DFT results

(100) AgAl surface (P2/m, no. 10), 3.7 Å thick layer
functional: DFT-PBE
surface energy: 0.89 J m⁻²

R8 germanium
functional: DFT-PBEsol
electronic density of states near the Fermi level (within about 0.4 eV): 0.158 states/eV per atom

(112̄0) TiIn surface (P6̄m2, no. 187), 4.6 Å thick layer
functional: DFT-PBEsol
electronic density of states near the Fermi level (within about 0.2 eV): 0.917 states/eV per atom
spin polarization around the Fermi energy: 19.22 %
maximum spin magnetic moment on a single atom: 0.792 Bohr magnetons

(100) ordered In₀.₅Ga₀.₅Sb surface (Pmn2₁, no. 31), 8.9 Å thick layer
functional: r²SCAN+D3(BJ)-ATM
ionization potential: 4.77 eV

Sr3CdFe2O6 (C2/m)
functional: DFT-r2SCAN
remark: doubtful: it includes the strain energy of another functional's geometry
formation energy from the elements: -2.17 eV/atom

ScInCS (P3m1), neutral S vacancy, 36-atom cell
functional: r²SCANh
computed largest gap near EF: 1.529 eV
computed gap between the highest occupied and lowest unoccupied levels: 1.529 eV

(101̄0) In₃Al₃SbP₂As₃ surface (P31m, no. 157), 18.6 Å thick layer
functional: DFT-r2SCAN
electron affinity (EA): 3.77 eV

MoP (P-6m2), (11-20) surface, 6.5 Å film
functional: optB86b-vdW
remark: doubtful: it includes the strain energy of another functional's geometry
surface energy: 2.69 J m⁻²

Mo₃CrN₄ (P3̄m1, no. 164)
functional: DFT-r2SCAN
electronic density of states near the Fermi level (within about 0.2 eV): 0.439 states/eV per atom

ordered Si₀.₅Ge₀.₄Sn₀.₁ (R3m, no. 160)
functional: PET-OMAD-S (machine-learned potential)
K0: 71 GPa

MoGe2 (Pnma), (100) surface, 9.5 Å film
functional: DFT-PBEsol
electronic density of states near the Fermi level (within about 0.2 eV): 0.585 states/eV per atom

Hf₃Fe₃PbGe₂ (P6̄2m, no. 189)
functional: DFT-PBE
remark: doubtful: it includes the strain energy of another functional's geometry
formation energy from the elements: -0.26 eV/atom

AlBN₂ (P3m1, no. 156), neutral V_{B} (site 2 of 2), -2% biaxial strain in the (0001) plane of the ordered structure, 32-atom supercell, referenced to the pure elements
functional: DFT-r2SCAN
remark: doubtful: it includes the strain energy of another functional's geometry
energy of formation: 7.16 eV

Mg2HgS2Se (P3m1), Sb substituting for Se, 1 in 4
functional: DFT-HSE06
remark: doubtful
computed largest gap near EF: 0.947 eV
net spin magnetisation per cell: 0.000 Bohr magnetons
maximum spin magnetic moment on a single atom: 0.000 Bohr magnetons

MgCdZnO₃ (Cmc2₁, no. 36), N_{O} (next to 1 Cd, 1 Mg and 2 Zn), x_N = 16.7%
functional: DFT-PBE
lattice parameter a: 3.384 Å
unit cell dimension b: 18.33 Å
lattice parameter c: 5.292 Å
avg. dopant–NN distance (4 neighbors): 2.087 Å
ΔV_atom/V_atom: 0.339 %

LaYO₃ (lanthanum yttrium oxide) (P3m1, no. 156), (112̄0) face, 5.7 Å thick layer
functional: HSE06@PBE
computed band gap Eg: 3.88 eV